Calculated properties

mTASK run on KLi3Ta4O12 (Im-3, No. 204), Ge substitutional on Ta, 1 out of 8 finished: calculated widest gap near the Fermi level = 3.932 eV, calculated gap between filled and empty levels = 0.000 eV
GGA-PBEsol run on RbCdZrF7 (Cmcm, No. 63), K substitutional on Rb, 1 out of 4 finished: calculated widest gap near the Fermi level = 5.294 eV, calculated gap between filled and empty levels = 5.294 eV
DD-r2SCANH run on delafossite copper(I) aluminate (R-3m, No. 166), Pb substitutional on Cu, doped with 6.25% lead finished: calculated widest gap near the Fermi level = 1.726 eV, calculated gap between filled and empty levels = 0.000 eV, net spin moment of the cell = 1 μB, largest spin moment on one atom = 0.080 μB
r2SCAN+D3(BJ) run on Hf3ZrS5Se3 (P3m1, No. 156), Lu substitutional on Hf (site 2 of 3), 1 out of 9 (remark: doubtful) finished: calculated widest gap near the Fermi level = 0.528 eV
HSE06 run on fergusonite lutetium niobate, Sc substitutional on Lu, 1 out of 4 finished: calculated widest gap near the Fermi level = 5.061 eV, calculated gap between filled and empty levels = 5.061 eV
r2SCAN+D3(BJ)-ATM run on Ca4IrO6 (R-3c, No. 167), F substitutional on O, 1 out of 24 finished: calculated widest gap near the Fermi level = 2.186 eV, calculated gap between filled and empty levels = 0.000 eV
HSE06 run on PbSnSe2, neutral Pb-on-Se antisite (next to 3 Pb) in a sheet, 36-atom cell finished: calculated widest gap near the Fermi level = 0.397 eV, calculated gap between filled and empty levels = 0.187 eV, net spin moment of the cell = 0.000 μB, largest spin moment on one atom = 0.000 μB
r2SCAN+D3(BJ) run on Mg2HgZnS4 (P3m1, No. 156), Tl substitutional on Hg, 1 out of 4 (remark: doubtful: the moment doesn't fit the electron count, so bands are partly filled on this k-mesh) finished: calculated widest gap near the Fermi level = 0.789 eV, calculated gap between filled and empty levels = 0.000 eV
HISS run on ZnAl2SnO6 (R3, No. 146), Sb substitutional on Sn, 1 out of 4 finished: calculated widest gap near the Fermi level = 3.056 eV, calculated gap between filled and empty levels = 1.722 eV, net spin moment of the cell = 1 μB, largest spin moment on one atom = 0.210 μB
HSE06 run on RbKPdC2 (P3m1), B substituting for C (site 2 of 2), 1 in 12 (remark: doubtful) finished: calculated widest gap near the Fermi level = 1.316 eV, net spin moment of the cell = 1 μB, largest spin moment on one atom = 0.265 μB
DD-r2SCANH run on BaMgS2O8 (R-3, No. 148), vanadium substitutional on S, doped with 25% vanadium finished: calculated widest gap near the Fermi level = 3.680 eV, calculated gap between filled and empty levels = 1.357 eV, net spin moment of the cell = 1 μB, largest spin moment on one atom = 0.400 μB
HSE06 run on Cd3Hg3SeTe5 (P1, No. 1), neutral vacant Hg site (next to 4 Te), cell size N_atoms = 24 finished: calculated widest gap near the Fermi level = 0.513 eV, calculated gap between filled and empty levels = 0.000 eV
GGA-PBEsol run on K2AcLaS4 (P2/m, No. 10) finished: calculated widest gap near the Fermi level = 2.607 eV, calculated gap between filled and empty levels = 2.607 eV
DD-r2SCANH run on VS2N3Br2 (P-1, No. 2) (remark: doubtful: the cells may be in different spin or electronic states, so their differences needn't come from the stated change) finished: calculated widest gap near the Fermi level = 2.097 eV, calculated gap between filled and empty levels = 2.097 eV
LDA run on CaGe2O5 (P-1) finished: calculated widest gap near the Fermi level = 2.712 eV, calculated gap between filled and empty levels = 2.712 eV
r2SCAN+D4 run on In4GaP2As3 (C2, No. 5), Cd substitutional on In (next to 3 As and 1 P), 1 out of 12 finished: calculated widest gap near the Fermi level = 0.603 eV, calculated gap between filled and empty levels = 0.000 eV